{"formula": "C₁₄H₄O₁₂", "sg": "P1̄", "xc": "rVV10", "volume [Å³/atom]": 10.1}
{"formula": "intermetallic Ir₂NiCuAl₆", "sg": "Amm2", "case": "at a pressure of 2.5 GPa", "xc": "BEEF-vdW", "density of states within about 0.2 eV of the Fermi level [states/eV per atom]": 0.330}
{"formula": "Pb2SnTiO6", "sg": "Fm-3m", "xc": "DFT (PBEsol)", "hole mass (harmonic mean over directions) [m_e]": 0.527, "shear modulus (Hill average) [GPa]": 48.45, "Young's modulus (Hill average) [GPa]": 133.1, "elastic constant C11 [GPa]": 296.6, "elastic constant C12 [GPa]": 115.7}
{"formula": "cobalt silver antimonide (Co₂AgSb₄)", "sg": "R3̄m", "xc": "r2SCAN meta-GGA", "bulk modulus [GPa]": 96}
{"formula": "intermetallic Ru₃Pt₂Ni", "sg": "P3m1", "xc": "SevenNet-l3i5 (machine-learned potential)", "shear modulus (Hill average) [GPa]": 68.36, "Young's modulus (Hill average) [GPa]": 189.0, "elastic constant C11 [GPa]": 362.2, "elastic constant C12 [GPa]": 229.5, "elastic constant C13 [GPa]": 206.1, "elastic constant C33 [GPa]": 402.9}
{"formula": "Sb₂Se₂S", "sg": "R3m", "xc": "vdW-DF-cx", "elastic constant C33 [GPa]": 50.04, "elastic constant C44 [GPa]": 35.04, "Poisson's ratio (Hill average)": 0.241}
{"formula": "MgPb₅SeTe₅", "sg": "P3m1", "xc": "PET-OMAD-S (machine-learned potential)", "bulk modulus [GPa]": 41}
{"formula": "niobium chromium aluminum carbide (NbCr₃Al₂C₂)", "sg": "P3m1", "case": "(0001) plane strained biaxially by -3%, remaining dimensions unchanged", "xc": "HISS", "remark": "doubtful: the average over energy may be far from the value at the Fermi level itself, and can even change the other way", "density of states within about 0.2 eV of the Fermi level [states/eV per atom]": 0.245}